Calculated properties

La2Au2Zn [P4/mbm] was studied in r²SCAN, where its imaginary dielectric function ε_2 (interband only) at 3 eV equals 8.4 and its imaginary dielectric function ε_2 (interband only) at 5 eV equals 5.0.
Within r²SCAN, the 193Ir Mössbauer spectrum of Sr3Sc2IrO9 [P-3m1] is found to have an Ir isomer shift relative to Ir metal of 1.02 mm/s.
Ta3Rh4In [Pmma, No. 51] was studied in r²SCAN, where its ω_p equals 2.87 eV, its root-mean-square Fermi velocity equals 2.83 ×10⁵ m/s, its ρ_0λ product equals 18.3 ×10⁻¹⁶ Ω m², its minimum plasma energy ħω_p equals 2.39 eV, its highest plasma frequency ω_p in any direction equals 3.15 eV and its product of resistivity and electron mean free path along the most favourable axis equals 15.6 ×10⁻¹⁶ Ω m².
Sr4Fe4O11 [Cmmm, No. 65] was studied in r2SCAN+U, where its number of electrons in occupied 3d states per Fe atom equals 5.7, its band center ε_3d − E_VBM of occupied Fe states equals -5.74 eV, its number of electrons in occupied 2p states per O atom equals 5.2 and its band center ε_2p − E_VBM of occupied O states equals -2.53 eV.
CsBaAsS4 [Pnma, No. 62] was studied in r2SCAN+rVV10 shifted to the HSE06 gap, where its index of refraction for a-polarized light (589 nm) equals 2.16, its n (E ∥ b, λ = 589 nm) equals 2.24 and its refractive index at 589 nm for light polarized along c equals 2.20.
Within r2SCAN+rVV10 shifted to the HSE06 gap, C10H11BrN3O3Re [P-1, No. 2] is found to have a direct absorption edge (α = 1 μm⁻¹) of 4.48 eV, a calculated energy difference ΔE (absorption onset minus band gap) of 0.07 eV, a direct absorption edge (α = 10 μm⁻¹) of 4.57 eV, an α_dir(589 nm) of 0.00 per μm and an ideal PCE at 0.5 μm absorber thickness (direct transitions only) of 0.0 %.
Within r²SCAN, LaHfCo [P4/nmm, No. 129] is found to have an average interband dielectric loss factor ε″ over the 800–2500 nm band of 21.
LaScAgIn [F-43m, No. 216] was studied in r²SCAN, where its imaginary dielectric function ε_2 (interband only) at 0.5 eV equals 34, its imaginary dielectric function ε_2 (interband only) at 0.75 eV equals 55, its imaginary dielectric function ε_2 (interband only) at 1 eV equals 29, its imaginary dielectric function ε_2 (interband only) at 1.25 eV equals 26, its imaginary dielectric function ε_2 (interband only) at 1.5 eV equals 20 and its imaginary dielectric function ε_2 (interband only) at 2 eV equals 11.